Calculated properties

Mo2P3 in P-6m2 by LAK => cell volume per atom 16.0 Å3/atom
CsInI2 (cesium indium iodide) in C2/c by r2SCAN => cell volume per atom 52.0 Å3/atom